DFT results

[DD-PBE0 on HSE06 geometries] bixbyite diindium trioxide, Fe_In, charge +1, spin 2, on the In site with 6 O at a mean 2.19 Å, about C2 symmetry, nucleus: In with 6 O at 2.12 to 2.29 Å, 3.33 Å from the atom with the most spin, mean of 2 alike (remark: the isotropic part lacks core polarization): isotropic hyperfine coupling constant a_iso for ¹¹⁵In = 15.2 MHz, anisotropic ¹¹⁵In hyperfine interaction constant b (A∥ = a + 2b) = 1.14 MHz